First-principles data

[r²SCAN] Sm2O2Se in P-3m1, #164: rms atomic displacement of samarium per Cartesian direction at 0 K = 0.031 Å, rms atomic displacement of oxygen per Cartesian direction at 0 K = 0.055 Å, rms atomic displacement of selenium per Cartesian direction at 0 K = 0.039 Å
[r²SCAN] gamma-TiAl in P4/mmm: rms atomic displacement of titanium per Cartesian direction at 0 K = 0.043 Å, rms atomic displacement of aluminum per Cartesian direction at 0 K = 0.050 Å
[r²SCAN] α-CsHF2 in I4/mcm: rms atomic displacement of cesium per Cartesian direction at 0 K = 0.051 Å, rms atomic displacement of hydrogen per Cartesian direction at 0 K = 0.130 Å, rms atomic displacement of fluorine per Cartesian direction at 0 K = 0.086 Å
[r2SCAN+U] orthorhombic perovskite NdCoO3: rms atomic displacement of neodymium per Cartesian direction at 0 K = 0.031 Å, rms atomic displacement of cobalt per Cartesian direction at 0 K = 0.033 Å, rms atomic displacement of oxygen per Cartesian direction at 0 K = 0.054 Å